SiO2 on relaxed Si0.25Ge0.75(001), Ge dangling bond (backed by two Si and one Ge) (charge 0; spin moment 1 μB; 0.9 Å into the Si0.25Ge0.75 from the interface; nearest its centre are Ge at 0.0 Å, Si at 2.4 Å and Si at 2.4 Å) in a stack | PBEsol on HSE06 geometries (remark: atoms' shifts narrowly missed their lab check; one small model of the interface; the alloy is an ordered stand-in) | initial-state Ge 2p binding energy shift due to the defect, for a single atom 0.0 Å from the defect centre 0.00 eV | defect-induced Si 2p core-level binding energy shift (initial-state approximation, mean of 2 atoms at 2.4 Å from the defect centre) 0.00 eV | initial-state Ge 2p binding energy shift due to the defect, for a single atom 2.5 Å from the defect centre -0.01 eV | initial-state O 1s binding energy shift due to the defect, for a single atom 3.2 Å from the defect centre -0.01 eV | defect-induced O 1s core-level binding energy shift (initial-state approximation, mean of 2 atoms at 3.3 Å from the defect centre) 0.00 eV | initial-state O 1s binding energy shift due to the defect, for a single atom 3.6 Å from the defect centre -0.01 eV